## a-InGaZnO (In:Ga:Zn = 4:2:3), O atom (bonded to 3 In and 1 Zn; 2.42 Å from the defect) at an O vacancy (charge +2; the missing O was bonded to 2 In and 2 Zn; nearest metals In at 2.2 Å, Zn at 2.3 Å, Zn at 2.4 Å, In at 2.5 Å and In at 3.4 Å)
HSE06 on r2SCAN geometries results
remark: such values missed their lab check; a learned potential made the glass
oxygen-17 quadrupolar coupling C_Q: -3.74 MHz

## diamond cubic Si in Fd-3m, Al on Si's site next to interstitial Fe, charge +1, spin 2, about Cs symmetry, nucleus: Al with 4 Si at 2.37 to 2.51 Å and 1 Fe at 2.45 Å, part of the defect, 2.45 Å from the atom with the most spin
PBEsol on HSE06 geometries results
remark: the isotropic part lacks core polarization
²⁷Al Fermi contact coupling A$_{iso}$: -1.57 MHz
axial part b of the aluminum-27 hyperfine interaction (A∥ = A$_{iso}$ + 2b): 1.08 MHz

## Rh(111) with a terrace F density of 1.0 per nm², etch step *RhF2 + *F → RhF3(g) (the Rh is an adatom, and takes F from the terrace), surface unit cell of 0.99 nm²
rev-vdW-DF2//r2SCAN+rVV10 results
remark: not checked against measurements; a higher saddle may lie on the way; its electronic state is in doubt; r2SCAN+rVV10's magnetism here may be an artefact
E$_{act}$: 0.44 eV
barrier for the reverse step, starting from the adsorbed products: -0.04 eV

## 4H-SiC in P6$_3$mc, No. 186, Pt$_{\mathrm{Si}}$ center, 4H, hex. Si site, net charge +2, excl. free-carrier scattering, orientation avg.
r2SCAN + T-matrix and Boltzmann transport results
remark: this method missed its lab check on dopants that give free carriers; the defect's scattering is probably a little low
critical defect concentration for a 10% drop in κ$_L$ at 300 K: 1.3e+18 cm⁻³
critical defect concentration for a 50% drop in κ$_L$ at 300 K: 3.4e+19 cm⁻³

## Se_Te in free-standing monolayer 2H-MoTe$_2$
HSE06 results
remark: may be a broken-symmetry spin state; such sites, shapes and spins missed their lab check
M$_{tot}$ (spin only, q = -1): 1 Bohr magnetons

## AlMe3 adsorbed on α-cristobalite SiO2(101) with 2.4 OSiMe3 and 2.4 OH per nm², coverage 0.61 per nm², intact
r2SCAN+rVV10 results
remark: distant slab atoms move, so it may depend on the cell's size; one of several forms of this termination
E$_{def}$,surf: 0.41 eV
deformation energy of the adsorbate: 0.25 eV
ΔE$_{int}$ of the deformed adsorbate and slab: -1.64 eV
non-local van der Waals contribution to the adsorption energy: -0.53 eV

## gas-phase ion-pair formation e⁻ + Ti(NMe2)(OH) → Ti(OH)⁺ + NMe2⁻ + e⁻
PBE0-D3(BJ)//ωB97X-D3(BJ) results
remark: not checked against measurements; an electronic state is unsure
reaction threshold energy from thermochemistry at 0 K: 9.53 eV

## initially bare (110)-oriented InP after a surface uptake of 8.2 × 10¹⁴ HBr/cm², reaction HBr(g) → HBr(surface, split or whole), surface unit cell of 1.47 nm²
HSE06//r2SCAN+rVV10 results
remark: r2SCAN+rVV10 missed its lab check on metals; a rebuilt layer, which a real surface needn't reach
average reaction energy from zero to this coverage: -1.12 eV
avg. reaction energy, initial coverage 6.1 nm⁻², final coverage as stated: -0.76 eV

## gas-phase dissociative ionization e⁻ + MeNHNH2 → NHMe⁺ (rearranged) + NH2 + 2 e⁻, parent molecule: methylhydrazine
B2GP-PLYP-D3(BJ)//ωB97X-D3(BJ) results
remark: this method's mean absolute error is over its lab check's limit
reaction threshold energy from thermochemistry at 0 K: 8.54 eV

## the gas-phase ligand exchange Si(CH3)3(N(CH3)2) + AlCl3 → SiCl(CH3)3 + Al(N(CH3)2)Cl2
PW6B95-D3(BJ)//ωB97X-D3(BJ) results
remark: not checked against measurements
H(products) − H(reactants) at 298 K: -7.3 kJ/mol

## single gas-phase pair of neutral K and Nb atoms, ΔE = E$_{pair}$ − ΣE_atom, lowest electronic state identified
scalar-relativistic ωB97M-V results
remark: not checked against measurements
two-body interaction energy at 2 Å separation: 2.245 eV
two-body interaction energy at 2.2 Å separation: 0.966 eV
two-body interaction energy at 2.4 Å separation: 0.250 eV
two-body interaction energy at 2.6 Å separation: -0.349 eV

## Ti(CH3)2Cp2 adsorbed on Si-terminated C49-TiSi2(021) (axes a < c < b)
rev-vdW-DF2 results
remark: this method missed its lab check
chemisorption or physisorption energy (negative if bound): -1.26 eV
formation energy referenced to solid Ti and gas-phase CH$_4$ and H$_2$: 10.20 eV

## face-centered cubic Cu(111) with one adsorbed Si atom in each surface cell, surface area per cell: 89 Å²
LAK + Boltzmann transport results
remark: the same calculation in r2SCAN missed its lab check
non-specularity 1 − p of electron scattering (0 if specular): 0.525
slope of film resistivity versus inverse thickness per surface, thick-film limit: 6.16 μΩ cm nm
diffuse scattering cross section per defect: 28.5 Å²
defect-induced increase in the resistivity-thickness product, scaled to a defect density of 1 nm⁻²: 3.35 μΩ cm nm

## oxygen vacancy near the a-HfO$_2$/a-In$_2$O$_3$ interface, 2.0 Å into the amorphous HfO2 from interface 1, total charge 0, reaction: the O vacancy + H2 → 2 H on its cations
r2SCAN + harmonic transition-state theory results
remark: one path at one site in one model; the H2 is bound to the site; a lower spin state wasn't relaxed; only H's modes are counted; no tunnelling; not checked against measurements
ratio of reverse rate constants for H and D, k$_r$(H)/k$_r$(D), at 125 °C: 1.7
ratio of reverse rate constants for H and D, k$_r$(H)/k$_r$(D), at 400 °C: 1.5

## a Si dangling bond (backed by two Si and one O) near the interface of HfO2/nitrided SiO2 on Si(001), 0.4 Å into the Si from interface 4, the lower (001) face of Si against SiO2
HISS results
remark: one site in one model; the same calculation in HSE06 failed its lab check
effective correlation energy U (negative for negative-U behavior), charge state 0: 1.11 eV

## gaseous Ir(SiH2Cl)Cl2
ωB97M-V//ωB97X-D3(BJ) results
remark: the singlet is spin-contaminated, so the true gap may be twice this; strong spin-orbit coupling is left out
spin-state splitting (singlet minus triplet): 21.5 kJ/mol